Simulation summary

C dangling bond back-bonded to three Si atoms near the interface of SiO2 on the polar (0001) and (000-1) faces of 4H-SiC, 4H-SiC(000-1) C-face/SiO2, interface no. 2, 0.9 Å on the semiconductor side / r²SCAN (remark: one site in one model; the same calculation in HSE06 failed its lab check) / transition level above valence band of 4H-SiC (0/-1) 1.45 eV